- YRu3B2 (space group P6/mmm): PBEsol N(E) within ~0.4 eV of EF 0.665 states/eV per atom
- PdAg3 (space group P-6m2, #187): MACE-MPA-0 (machine-learned potential) volume per atom 17.3 Å³/atom
- CuSn4 (space group Ccce), (110) surface, 11.3 Å film: PBEsol N(E) within ~0.2 eV of EF 0.457 states/eV per atom
- NbW2CN2 (space group P-6m2, #187): PET-MAD-S 1.6 (machine-learned potential) E_form -0.61 eV per atom
- (11-20) HfZrNbN3 surface (space group P3m1, #156), 8.0 Å thick film: r²SCAN calculated VBM–CBM gap 0.00 eV
- (0 1 0) MnP-type palladium monosilicide surface (space group Pnma, #62), 6.9 Å thick film: PBEsol WF 4.71 eV
- (0 0 1) manganese ditelluride surface (space group Pa-3, #205), 6.3 Å thick film: PBE maximum local spin moment 3.210 μB
- GeTiO3 (space group R-3, #148): PBEsol mean electronic dielectric constant ε∞ 6.186
- (1 0 0) GaAl2As3 surface (space group Imm2, #44), 8.1 Å thick film: PBE+D3(BJ) valence band maximum below the vacuum level 5.23 eV
- RuGe2 (space group Fm-3m), (111) surface, 16.9 Å film: PBE (remark: doubtful: it includes the strain energy of another functional's geometry) E_surf 0.61 J m⁻²
- MgScGaO4 (space group R3m, #160): LDA calculated VBM–CBM gap 3.39 eV
- 3R-MoSSe (space group R3m), sheet, 2 layers: HSE06@PBE (remark: doubtful) CBM depth below vacuum 4.53 eV